First-principles data

PBE gives Pd in Fm-3m, No. 225 a volumetric mass density of 11.52 g cm⁻³, an average nearest-neighbor distance of 2.789 Å, a lattice parameter a of 3.944 Å and a mean Pd-site bond distance (CN = 12) of 2.789 Å. Experimentally, Pd (Fm-3m) has a density of 11.99 g/cm³ (initial density of shock-compression samples) and a = 3.891 Å (fcc, powder, 298 K, X-ray diffraction).
PBEsol predicts that Sb4Sc3Y in R-3m, No. 166 has a volumetric mass density of 5.784 g cm⁻³, an average nearest-neighbor distance of 2.926 Å, a lattice parameter a of 4.165 Å, a cell parameter along the c axis of 40.74 Å and a mean Sb-site bond distance (CN = 6) of 2.945 Å.
PBE predicts that PdAu6BiIn2 in P3m1 has a volumetric mass density of 13.04 g cm⁻³, an average nearest-neighbor distance of 2.800 Å and a mean Bi-site bond distance (CN = 11) of 3.235 Å.
PBE+D3(BJ) predicts that B3InN2P2 in P21/m, No. 11 has a volumetric mass density of 3.647 g cm⁻³, an average nearest-neighbor distance of 1.725 Å, a lattice parameter a of 5.555 Å, a unit-cell edge length b of 3.050 Å, a cell parameter along the c axis of 12.84 Å and an angle β between the conventional lattice vectors a and c of 96.76 degrees.
PBE gives SnTe2Zn in I4/mcm, No. 140 a volumetric mass density of 6.346 g cm⁻³, an average nearest-neighbor distance of 3.061 Å, a lattice parameter a of 7.893 Å, a cell parameter along the c axis of 7.381 Å and a mean Te-site bond distance (CN = 14) of 3.614 Å.
PBEsol gives IrCuCd4Al2 in R3m a volumetric mass density of 8.262 g cm⁻³, an average nearest-neighbor distance of 2.633 Å, a lattice parameter a of 4.382 Å, a cell parameter along the c axis of 27.53 Å and a mean Cu-site bond distance (CN = 6) of 2.733 Å.
PBEsol gives cubic InN a volumetric mass density of 6.936 g cm⁻³, an average nearest-neighbor distance of 2.156 Å, a lattice parameter a of 4.978 Å and a mean In-site bond distance (CN = 4) of 2.156 Å. In experiments on it, the density is 6.97 g/cm³ (cubic, X-ray) and a = 4.98 Å (3C, 298 K).
r²SCAN predicts that Hg3P4Sb2 in P-43m, No. 215 has a volumetric mass density of 6.691 g cm⁻³, an average nearest-neighbor distance of 2.689 Å, a lattice parameter a of 6.219 Å and a mean Hg-site bond distance (CN = 4) of 2.697 Å.